Q: What does r2SCAN give for Rb$_2$KAg$_3$Sb$_2$ in R$\bar{3}$m (ε$_{biax}$ = +2% in the (10$\bar{1}$0) plane, all other strains zero)?
A: The average distance from each atom to its closest neighbor is 3.134 Å, the minimum first-shell coordination distance d$_{min}$ of Rb is 3.682 Å and the longest Rb–neighbour distance in the first coordination sphere is 4.170 Å.

Task: estimate the PBEsol result for cadmium metatantalate in P4$_2$/mnm (fixed ZnTa$_2$O$_6$ cell).
Answer: average distance from each atom to its closest neighbor 1.965 Å and average nearest-neighbor distance at the 6-coordinate Cd site 2.195 Å

Q: What does r2SCAN give for CaFeIrGe$_2$ in I$\bar{4}$m2 (ε$_{biax}$ = +1.5% in the (100) plane, all other strains zero)?
A: The average distance from each atom to its closest neighbor is 2.609 Å, the minimum first-shell coordination distance d$_{min}$ of Fe is 2.467 Å and the longest Fe–neighbour distance in the first coordination sphere is 2.481 Å.

Task: estimate the HSE06 result for Mg5TeSe4 in Immm (+2% biaxial strain in the (100) plane, other dimensions held).
Answer: average distance from each atom to its closest neighbor 2.746 Å, minimum first-shell coordination distance d$_{min}$ of Se 2.714 Å and longest Se–neighbour distance in the first coordination sphere 2.843 Å